First-principles data

At the HSE06 ΔSCF on r2SCAN+rVV10 geometries level, a C atom (in C11H19O2; bonded to H and 2 C) of reacted 2,2,6,6-tetramethyl-3,5-heptanedione (enol) (split into C11H19O2 (on Hf) and H (on O)) on hydroxylated m-HfO₂(-111) with terminal and bridging OH coverages of 2.3 and 2.3 nm⁻² (coverage 0.57 per nm²) (remark: its lab check passed, but had no case like this; other products may be lower) shows a core-level C 1s binding energy (from the vacuum level of the adsorbate-free surface, calibrated to one measured line) of 289.30 eV.